Task: estimate the HSE06 hybrid DFT result for Mn2Co3Al intermetallic [Cmmm, orthorhombic].
Answer: calculated band gap 0.0 eV

Task: estimate the HSE06 hybrid DFT result for Ba4B2O6BrCl [P3m1, trigonal].
Answer: calculated band gap 4.9 eV

Task: estimate the GW (G0W0@HSE06) result for cadmium mercury zinc telluride (CdHg2ZnTe4) [P-4m2, tetragonal] (biaxially strained by -2% in the (110) plane).
Answer: calculated band gap 0.9 eV

Task: estimate the HISS result for B11 AuTi (uniaxial strain ε = +2.4% along [001]).
Answer: calculated band gap 0.0 eV

Q: What does r2SCAN meta-GGA give for CaHgCl2 [R-3m]?
A: The calculated band gap is 3.4 eV.

Q: What does WC+SOC give for HfSc2Au intermetallic [P4/mmm, tetragonal]?
A: The calculated band gap is 0.0 eV.

Q: What does vdW-DF-cx give for potassium gold hydride (KAuH2) [Immm, orthorhombic]?
A: The calculated band gap is 0.9 eV.

Q: What does SCAN give for NiSn4 intermetallic [I4/mmm, tetragonal] (biaxially strained by -2.4% in the (001) plane)?
A: The calculated band gap is 0.0 eV.

Task: estimate the HSE06 hybrid DFT result for Cu3AsS4 [P-43m, cubic] (biaxially strained by +1% in the (111) plane) (remark: doubtful).
Answer: calculated band gap 0.4 eV
Measurements on unstrained Cu3AsS4 (enargite, Pmn21) find a band gap of 1.28 eV.

Q: What does r2SCANh give for chalcopyrite CuInSe2 [I-42d] (at 4 GPa)?
A: The calculated band gap is 0.8 eV.
Measurements on CuInSe2 (chalcopyrite, I-42d) at ambient pressure find a band gap of 1.0 eV (direct).

Q: What does HISS give for ZnBeGe2As4 [I-42m, tetragonal]?
A: The calculated band gap is 0.7 eV.

Q: What does DFT (PBEsol) give for wurtzite ZnS?
A: The calculated band gap is 2.2 eV.
When it is measured, the band gap is 3.91 eV (2H, 2 K, gap at Gamma).

Q: What does HSE06 hybrid DFT give for cadmium aluminum oxide (CdAl2O4) [P-42m, tetragonal] (in the CdGa2O4 lattice)?
A: The calculated band gap is 3.7 eV.

Task: estimate the DD-RSH-CAM result for Ga4In2PAs5 [Pmm2, orthorhombic].
Answer: calculated band gap 1.1 eV

Q: What does rVV10 give for Mg2Sb3As [C2]?
A: The calculated band gap is 0.7 eV.

Task: estimate the DFT-LDA result for AlBN2 [P-4m2, tetragonal].
Answer: calculated band gap 3.0 eV

Task: estimate the DFT (PBEsol) result for beryllium zinc telluride (BeZn3Te4) [P-43m, cubic] (biaxially strained by -1.5% in the (001) plane).
Answer: calculated band gap 1.8 eV

Task: estimate the DFT-LDA result for ScPt2Sn intermetallic [I4/mmm, tetragonal].
Answer: calculated band gap 0.0 eV

Task: estimate the r2SCAN meta-GGA result for thallium cadmium zinc fluoride (Tl2CdZnF6) [Fm-3m, cubic] (in the Cs2CdZnF6 lattice).
Answer: calculated band gap 4.5 eV

Q: What does DSH give for La2TeSeS [P2/m, monoclinic]?
A: The calculated band gap is 2.2 eV.

Task: estimate the optB88-vdW result for cobalt germanide (CoGe2) [Fm-3m, cubic].
Answer: calculated band gap 0.0 eV
In experiments on CoGe2 (phase not stated), the band gap is 0 eV (metallic, no gap).

Task: estimate the HISS result for TaNb2Pt3Al6 [Cmmm].
Answer: calculated band gap 0.0 eV

Task: estimate the HSE06 hybrid DFT result for chromium germanide (Cr3Ge) [Pm-3n, cubic] (-4.5% (111) biaxial strain, out-of-plane dimension fixed).
Answer: calculated band gap 0.0 eV
When unstrained Cr3Ge (A15, Pm-3n) is measured, the band gap is 0 eV (a metal, no gap).

Task: estimate the WC result for ScCo2Ag intermetallic [P4/mmm, tetragonal].
Answer: calculated band gap 0.0 eV

Q: What does DFT (PBEsol) give for ZrRuPtZn [Pmmm]?
A: The calculated band gap is 0.0 eV.

Q: What does HSE06 hybrid DFT give for V2W intermetallic [Fmmm, orthorhombic]?
A: The calculated band gap is 0.0 eV.

Task: estimate the HSE12 result for Ti3VC2Sn2 [P3m1, trigonal].
Answer: calculated band gap 0.0 eV

Q: What does HSE06 hybrid DFT give for ordered Cd0.75Zn0.25S [P-4m2, tetragonal]?
A: The calculated band gap is 2.3 eV.

Q: What does r2SCAN+rVV10 give for CoAl2Cu intermetallic [P4/mmm, tetragonal]?
A: The calculated band gap is 0.0 eV.

Q: What does HSE06 hybrid DFT give for In3Ga3P5Bi [Cm, monoclinic]?
A: The calculated band gap is 0.5 eV.

Q: What does r2SCAN+D3(BJ) give for Nb8Ga intermetallic [Fmmm, orthorhombic]?
A: The calculated band gap is 0.0 eV.

Task: estimate the GW (G0W0@r2SCAN) result for K4Na2Li2TeSe3 [Fmm2].
Answer: calculated band gap 4.1 eV